the reaction Mo(CH2CHCH2)Cp(CO)2* → MoCp(CO)2* + CH2CHCH2* on Mo(110) was studied in harmonic transition-state theory on r2SCAN+rVV10//rev-vdW-DF2 (remark: the same calculation in rev-vdW-DF2 missed its lab check on barriers; it probably has a faster way to split; only an estimate, as no saddle converged), where its log10 of the forward rate constant in s⁻¹ (200 °C) equals 11.2, its log10 of the forward rate constant in s⁻¹ (300 °C) equals 11.5, its log10 of the forward rate constant in s⁻¹ (400 °C) equals 11.7, its log10 of the backward rate constant in s⁻¹ (300 °C, per site at unit coverages) equals -2.0 and its log10 of the reaction probability per collision from the gas (300 °C) equals 0.0.
the O-transfer step from adsorbed CO2 to the Ir(211) surface, CO2* → CO* + O* was studied in harmonic transition-state theory on RPBE//rev-vdW-DF2, where its log10 of the forward rate constant in s⁻¹ (200 °C) equals 7.0, its log10 of the forward rate constant in s⁻¹ (300 °C) equals 7.9, its log10 of the forward rate constant in s⁻¹ (400 °C) equals 8.6, its log10 of the backward rate constant in s⁻¹ (300 °C, per site at unit coverages) equals -3.9 and its log10 of the reaction probability per collision from the gas (300 °C) equals -7.2.
the reaction Si(CH3)3(N(C(CH3)(NCH3))(CH3))* → Si(CH3)2(N(C(CH3)(NCH3))(CH3))* + CH3* on Ru(0001) was studied in harmonic transition-state theory on optB88-vdW//rev-vdW-DF2 (remark: the same calculation in rev-vdW-DF2 missed its lab check on barriers), where its log10 of the forward rate constant in s⁻¹ (200 °C) equals 5.1, its log10 of the forward rate constant in s⁻¹ (300 °C) equals 6.4, its log10 of the forward rate constant in s⁻¹ (400 °C) equals 7.2, its log10 of the backward rate constant in s⁻¹ (300 °C, per site at unit coverages) equals -2.7 and its log10 of the reaction probability per collision from the gas (300 °C) equals 0.0.
the reaction (Cp)* → CHCHCHCHCH* on Co/Si-terminated CoSi(100) was studied in harmonic transition-state theory on rev-vdW-DF2 (remark: this method missed its lab check on barriers; the barrier may be too low, as DFT didn't follow the whole path), where its log10 of the forward rate constant in s⁻¹ (200 °C) equals 2.2, its log10 of the forward rate constant in s⁻¹ (300 °C) equals 4.1, its log10 of the forward rate constant in s⁻¹ (400 °C) equals 5.4 and its log10 of the backward rate constant in s⁻¹ (300 °C) equals 6.1.
Within harmonic transition-state theory on optB88-vdW//rev-vdW-DF2, Al–N(CH3)2 bond scission in Al(N(CH3)2)2Cl* yielding Al(N(CH3)2)Cl* and N(CH3)2* on the Al/Ir-terminated IrAl(110) slab (remark: the same calculation in rev-vdW-DF2 missed its lab check on barriers) is found to have a log10 of the forward rate constant in s⁻¹ (200 °C) of 4.6, a log10 of the forward rate constant in s⁻¹ (300 °C) of 6.1, a log10 of the forward rate constant in s⁻¹ (400 °C) of 7.3, a log10 of the backward rate constant in s⁻¹ (300 °C, per site at unit coverages) of 7.4 and a log10 of the reaction probability per collision from the gas (300 °C) of 0.0.
the reaction Mo(N(CH3)2)4* + H* → Mo(N(CH3)2)3* + HN(CH3)2* on Mo/N-terminated β-Mo2N(001) was studied in harmonic transition-state theory on RPBE//rev-vdW-DF2 (remark: a lower path, on which other bonds change too, may exist), where its log10 of the forward rate constant in s⁻¹ (200 °C, per site at unit coverages) equals 0.2, its log10 of the forward rate constant in s⁻¹ (300 °C, per site at unit coverages) equals 2.6, its log10 of the forward rate constant in s⁻¹ (400 °C, per site at unit coverages) equals 4.2 and its log10 of the backward rate constant in s⁻¹ (300 °C, per site at unit coverages) equals -14.0.
the reaction SiHI* → SiI* + H* on Si-terminated C54-TiSi2(111) was studied in harmonic transition-state theory on RPBE//rev-vdW-DF2, where its log10 of the forward rate constant in s⁻¹ (200 °C) equals 8.0, its log10 of the forward rate constant in s⁻¹ (300 °C) equals 8.9, its log10 of the forward rate constant in s⁻¹ (400 °C) equals 9.5 and its log10 of the backward rate constant in s⁻¹ (300 °C, per site at unit coverages) equals 10.5.
the reaction CHNH* → HCN* + H* on Al/Sc-terminated Al3Sc(111) was studied in harmonic transition-state theory on optB88-vdW//rev-vdW-DF2 (remark: the same calculation in rev-vdW-DF2 missed its lab check on barriers), where its log10 of the forward rate constant in s⁻¹ (200 °C) equals 2.3, its log10 of the forward rate constant in s⁻¹ (300 °C) equals 4.2, its log10 of the forward rate constant in s⁻¹ (400 °C) equals 5.6 and its log10 of the backward rate constant in s⁻¹ (300 °C, per site at unit coverages) equals 3.3.
Al(CH3CH(CH2)CH3)I2* → Al(CH3CH(CH2)CH3)I* + I* on the Al-terminated Al3Ta(110) surface was studied in harmonic transition-state theory on rev-vdW-DF2 (remark: this method missed its lab check on barriers), where its log10 of the forward rate constant in s⁻¹ (200 °C) equals 9.6, its log10 of the forward rate constant in s⁻¹ (300 °C) equals 10.2, its log10 of the forward rate constant in s⁻¹ (400 °C) equals 10.6, its log10 of the backward rate constant in s⁻¹ (300 °C, per site at unit coverages) equals 11.8 and its log10 of the reaction probability per collision from the gas (300 °C) equals 0.0.
Within harmonic transition-state theory on r2SCAN+rVV10//rev-vdW-DF2, the formation of surface-bound cyclopentadiene and H* from cyclo[CH2CH2CHCHCH]* on CoSi2(110) terminated by both cobalt and silicon (remark: the same calculation in rev-vdW-DF2 missed its lab check on barriers; the barrier may be too low, as DFT didn't follow the whole path) is found to have a log10 of the forward rate constant in s⁻¹ (200 °C) of 9.7, a log10 of the forward rate constant in s⁻¹ (300 °C) of 10.1, a log10 of the forward rate constant in s⁻¹ (400 °C) of 10.5 and a log10 of the backward rate constant in s⁻¹ (300 °C, per site at unit coverages) of 7.6.
*SiCl3F → *SiCl3 + *F on TaSi2(10-12) (Si-terminated) was studied in harmonic transition-state theory on RPBE//rev-vdW-DF2 (remark: the saddle is mainly another motion than the bond's breaking; the reactant is unbound in this method, so this means little), where its log10 of the forward rate constant in s⁻¹ (200 °C) equals 2.8, its log10 of the forward rate constant in s⁻¹ (300 °C) equals 4.4 and its log10 of the forward rate constant in s⁻¹ (400 °C) equals 5.5.
the reaction WO2Cl2* → WO2Cl* + Cl* on Si-terminated tetragonal WSi2(112) was studied in harmonic transition-state theory on rev-vdW-DF2 (remark: this method missed its lab check on barriers; it probably has a faster way to split), where its log10 of the forward rate constant in s⁻¹ (200 °C) equals 4.9, its log10 of the forward rate constant in s⁻¹ (300 °C) equals 6.3, its log10 of the forward rate constant in s⁻¹ (400 °C) equals 7.3, its log10 of the backward rate constant in s⁻¹ (300 °C, per site at unit coverages) equals -1.6 and its log10 of the reaction probability per collision from the gas (300 °C) equals 0.0.